Calculated properties

ZrPtS2Se2 (C2/m), +1% biaxial strain in the (100) plane, other dimensions held by PBE+D3(BJ) → mean nearest-neighbour distance 2.497 Å, distance from selenium to the closest atom in its first coordination shell 2.561 Å, d_max from Se to its first coordination shell 2.694 Å
Ca4O6Pd (R-3c, rhombohedral), -3.6% biaxial strain in the (0001) plane by DFT (r2SCAN) → reciprocal of the direction-averaged inverse hole effective mass 1.867 m0, ΔE vs. the undeformed cell 25.49 meV atom⁻¹, average in-plane stress (tensile positive) -9.132 GPa
ordered Zr0.75Ti0.25Se2 (Amm2, orthorhombic) by DFT (PBE) → E_form -1.2 eV atom⁻¹
TaNb2WC2 (P3m1), -1% biaxial strain in the (0001) plane by DFT (PBE) → mean density of states in a window of roughly ±0.4 eV centred on EF 0.388 states/eV per atom, ΔE vs. the undeformed cell 4.518 meV atom⁻¹, average in-plane stress (tensile positive) -5.275 GPa